Computed values

When W on Hf's site next to Y on Zr's site in HfZrO4 [Pc] (polar orthorhombic phase, Hf and Zr in alternate (001) planes, charge -1, spin 1, about C1 symmetry, nucleus: O with 1 W at 2.05 Å, 1 Hf at 2.14 Å and 1 Zr at 2.16 Å, 2.05 Å from the atom with the most spin) is calculated with r2SCAN on HSE06 geometries (remark: in a test radical the isotropic part was over 25% off the all-electron value), the isotropic ¹⁷O hyperfine coupling a is -1.84 MHz and the axial ¹⁷O hyperfine coupling b (A∥ = a + 2b) is 1.95 MHz. We ran DD-PBE0 on HSE06 geometries on a substitutional Ca impurity at the Al site (Ca_Al) in alpha-Al2O3 [R-3c] (charge +2, spin 3/2, about C3 symmetry, nucleus: O with 4 Al at 1.88 to 2.13 Å and 1 O at 2.14 Å, with the most spin, mean of 3 alike) (remark: the ground state is unsure) and found that its isotropic ¹⁷O hyperfine coupling a is -21.2 MHz, its axial ¹⁷O hyperfine coupling b (A∥ = a + 2b) is -26.7 MHz, its quadrupole coupling eQVzz/h of ¹⁷O is -8.61 MHz and its net spin on the atom (in its Voronoi cell) is 0.485 electrons. When a defect pair of a substitutional Nb impurity at the Hf site and a substitutional Lu impurity at the Hf site (Nb_Hf–Lu_Hf) in monoclinic HfO2 (charge +1, spin 1/2, about C1 symmetry, nucleus: O with 1 Nb at 1.89 Å, 1 Hf at 2.21 Å and 1 Lu at 2.21 Å, 2.85 Å from the atom with the most spin) is calculated with hybrid DFT (HSE06), the isotropic ¹⁷O hyperfine coupling a is -5.13 MHz, the axial ¹⁷O hyperfine coupling b (A∥ = a + 2b) is -4.17 MHz, the quadrupole coupling eQVzz/h of ¹⁷O is -0.88 MHz, the field-gradient asymmetry η is 0.89, the net spin on the atom (in its Voronoi cell) is 0.022 electrons and the net s spin on the atom (in its PAW sphere) is 0.001 electrons. When a substitutional Te impurity at the O site (Te_O) in β-Ga2O3 [C2/m] (charge +1, spin 1/2, on the O site with 3 Ga at a mean 1.91 Å, about Cs symmetry, nucleus: O with 4 Ga at 1.87 to 2.14 Å, 3.09 Å from the atom with the most spin) is calculated with hybrid DFT (HSE06) (remark: this charge is never the stable one), the isotropic ¹⁷O hyperfine coupling a is -14.3 MHz, the axial ¹⁷O hyperfine coupling b (A∥ = a + 2b) is -3.62 MHz, the quadrupole coupling eQVzz/h of ¹⁷O is -1.85 MHz, the field-gradient asymmetry η is 0.30, the net spin on the atom (in its Voronoi cell) is 0.022 electrons and the net s spin on the atom (in its PAW sphere) is 0.002 electrons. When a defect pair of a substitutional N impurity at the O site and a substitutional N impurity at the O site (N_O–N_O) in monoclinic ZrO2 [P21/c] (charge +3, spin 1/2, on the O site with 3 Zr at a mean 2.09 Å and the O site with 3 Zr at a mean 2.09 Å, about C1 symmetry, nucleus: O with 4 Zr at 2.05 to 2.34 Å, 3.64 Å from the atom with the most spin) is calculated with DD-PBE0 on HSE06 geometries, the isotropic ¹⁷O hyperfine coupling a is -3.91 MHz, the axial ¹⁷O hyperfine coupling b (A∥ = a + 2b) is -1.88 MHz, the quadrupole coupling eQVzz/h of ¹⁷O is 0.83 MHz and the net spin on the atom (in its Voronoi cell) is 0.012 electrons.